First-principles data

When a Ga atom (neighbours O at 1.84, 1.86, 1.86 and 1.87 Å; nearest metal In at 3.01 Å; 2.39 Å from the defect) at interstitial H (charge +1; as a hydroxyl; nearest metals Ga at 2.4 Å, Ga at 2.5 Å, In at 2.7 Å, Ga at 2.8 Å and In at 3.5 Å) in low-density amorphous InGaZnO<sub>4</sub> (5.53 g/cm³) is calculated with LAK ΔSCF on r2SCAN geometries (remark: not checked against measurements; a learned potential made the glass; without the cell's charged background, about 0.2 eV higher per unit of positive charge), the ΔBE(Ga 2p) relative to the Ga mean in the defect-free film is 0.41 eV.
When a Ga atom (with a share of the trapped electrons; neighbours O at 1.90, 1.92 and 1.94 Å; nearest metal Ga at 2.42 Å; 1.83 Å from the defect) at an O vacancy (charge 0; the missing O was bonded to 4 Ga; nearest metals Ga at 1.8 Å, Ga at 2.1 Å, Ga at 2.3 Å, Ga at 2.3 Å and Ga at 3.2 Å) in amorphous InGaO_x (In/Ga = 1/2) is calculated with r2SCAN ΔSCF (remark: not checked against measurements; a learned potential made the glass), the ΔBE(Ga 2p) relative to the Ga mean in the defect-free film is -0.08 eV.
When a complex of a substitutional Ga impurity at the Al site and a missing N atom in wurtzite AlN (charge +1, atom: Ga with 3 N at 1.96 to 1.97 Å, part of the defect) is calculated with HSE06 ΔSCF on r2SCAN geometries (remark: such values missed their lab check, which had only other elements), the Ga 2p core-level binding energy shift relative to substitutional Ga on the Al site in charge state 0 is 0.56 eV.
When a Ga atom (neighbours O at 1.86, 1.88, 1.91, 1.94 and 2.07 Å; nearest metal Ga at 2.80 Å; 2.57 Å from the defect) at interstitial H (charge +1; as a hydroxyl; nearest metals Ga at 2.5 Å, Ga at 2.6 Å, Ga at 2.6 Å, Ga at 3.2 Å and Ga at 3.3 Å) in amorphous Ga2O3 is calculated with LAK ΔSCF on r2SCAN geometries (remark: not checked against measurements; a learned potential made the glass; without the cell's charged background, about 0.2 eV higher per unit of positive charge), the ΔBE(Ga 2p) relative to the Ga mean in the defect-free film is 0.16 eV.
When a Ga atom (neighbours O at 1.82, 1.84, 1.85 and 1.87 Å; nearest metal Ga at 3.16 Å) in amorphous In-Ga-Zn oxide (In:Ga:Zn = 2:2:1) (defect-free, quenched sample 3) is calculated with r2SCAN ΔSCF (remark: not checked against measurements; a learned potential made the glass), the ΔBE(Ga 2p) relative to the Ga mean in the defect-free film is -0.16 eV.
We ran HSE06 ΔSCF on r2SCAN geometries on a Ga atom (with a share of the trapped electrons; neighbours O at 1.82, 1.89 and 2.00 Å; nearest metal Zn at 2.39 Å; 3.39 Å from the defect) at interstitial H (charge -1; as a hydroxyl; nearest metals Ga at 2.4 Å, Zn at 2.5 Å, Zn at 2.5 Å, Zn at 2.6 Å and Zn at 3.0 Å) in amorphous GaZnO_x (Ga/Zn = 1/5) (remark: not checked against measurements; a learned potential made the glass; it may ionize in a larger cell; metals trap two of the electrons, and in HSE06 such forms are almost never as stable as charge +1; includes a lasting rearrangement of the glass; without the cell's charged background, about 0.2 eV higher per unit of positive charge) and found that its ΔBE(Ga 2p) relative to the Ga mean in the defect-free film is -0.71 eV.
When a Ga atom (bonded to 1 H at 1.78 Å and 4 N at 1.98 to 2.02 Å; bonded to the added H; 4.0 Å into the GaN from the interface at the N face (000-1) of GaN) at interstitial H (charge -1; 4.6 Å into the GaN from the interface at the N face (000-1) of GaN) in a stack of GaN/SiO<sub>2</sub> heterostructure formed on the polar surfaces of GaN is calculated with PBEsol ΔSCF on HSE06 geometries (remark: atoms' shifts narrowly missed their lab check; one small model of the interface), the ΔE<sub>B</sub>(Ga 2p) relative to the same atom in the defect-free system is -0.71 eV, the initial-state term of ΔE<sub>B</sub>(Ga 2p) relative to the same atom in the defect-free model is -0.69 eV and the contribution of final-state screening to the gallium 2p XPS shift compared with the same atom without the defect is -0.02 eV.
When a complex of a substitutional Si impurity at the As site and a missing Ga atom in zinc-blende GaAs (space group F-43m) (charge -2, atom: Ga with 1 Si at 2.40 Å and 3 As at 2.45 to 2.50 Å, 2.4 Å from the defect) is calculated with PBEsol ΔSCF on r2SCAN geometries (remark: such values missed their lab check, which had only other elements; one k-point can split like atoms by about 0.3 eV), the Ga 2p core-level shift relative to the perfect crystal is -0.62 eV.
When a Ga atom (bonded to 1 H at 1.83 Å and 4 N at 1.99 to 2.04 Å; bonded to the added H; 6.1 Å into the Al0.25Ga0.75N from the interface at the N face (000-1) of GaN) at interstitial H (charge -1; 5.4 Å into the Al0.25Ga0.75N from the interface at the N face (000-1) of GaN) in a stack of coherent epitaxial film of Al<sub>0.25</sub>Ga<sub>0.75</sub>N on the (0001) surface of GaN is calculated with HSE06 ΔSCF (remark: atoms' shifts narrowly missed their lab check; one small model of the interface; the alloy is an ordered stand-in), the ΔE<sub>B</sub>(Ga 2p) relative to the same atom in the defect-free system is -0.71 eV.
We ran LAK ΔSCF on r2SCAN geometries on a Ga atom (with a share of the trapped electrons; neighbours O at 1.88, 1.90 and 1.98 Å; nearest metal Ga at 2.57 Å; 1.41 Å from the defect) at an O vacancy (charge 0; the missing O was bonded to 3 Ga; nearest metals Ga at 1.4 Å, Ga at 1.7 Å, Ga at 1.9 Å, Zn at 3.5 Å and Zn at 3.5 Å) in amorphous In-Ga-Zn-O (In:Ga:Zn = 1:3:2) (remark: not checked against measurements; a learned potential made the glass) and found that its ΔBE(Ga 2p) relative to the Ga mean in the defect-free film is -0.10 eV.
We ran r2SCAN ΔSCF on a Ga atom (neighbours O at 1.89, 1.92, 2.01 and 2.08 Å; H at 1.53 Å; nearest metal Ga at 2.77 Å; 1.53 Å from the defect) at an O vacancy holding two H (charge 0; as two H on metals; the missing O was bonded to 3 Ga; nearest metals Ga at 2.0 Å, Ga at 2.0 Å, Ga at 2.5 Å, Ga at 3.2 Å and Ga at 3.6 Å) in amorphous InGaO_x (In/Ga = 1/5) (remark: not checked against measurements; a learned potential made the glass) and found that its ΔBE(Ga 2p) relative to the Ga mean in the defect-free film is -0.63 eV.
When a Ga atom (neighbours O at 1.85, 1.86, 1.91 and 1.92 Å; nearest metal Ga at 3.18 Å; 2.85 Å from the defect) at an O vacancy (charge +2; the missing O was bonded to 2 Ga and 1 Zn; nearest metals Ga at 2.0 Å, Zn at 2.4 Å, Ga at 2.9 Å, Ga at 3.0 Å and Ga at 3.1 Å) in amorphous GaZnO_x (Ga/Zn = 5/1) is calculated with HSE06 ΔSCF on r2SCAN geometries (remark: not checked against measurements; a learned potential made the glass; includes a lasting rearrangement of the glass; without the cell's charged background, about 0.2 eV higher per unit of positive charge), the ΔBE(Ga 2p) relative to the Ga mean in the defect-free film is 0.84 eV.